With PBE+D3(BJ), we obtain for a neutral selenium vacancy (V$_\text{Se}$) (site 2 of 5) in Pt$_{4}$S$_{3}$Se$_{5}$ (P3m1, No. 156) (36-atom host supercell) a mean outward NN displacement Δr around the defect of -0.013 Å and a largest atomic shift in the host crystal of 0.074 Å.

Calculations on a neutral tin-on-germanium antisite defect (Sn$_\text{Ge}$) (site 5 of 6) in SnGe$_{3}$ (P3m1, No. 156) (32-atom host supercell) with r2SCAN meta-GGA yield a mean outward NN displacement Δr around the defect of 0.109 Å and a largest atomic shift in the host crystal of 0.132 Å.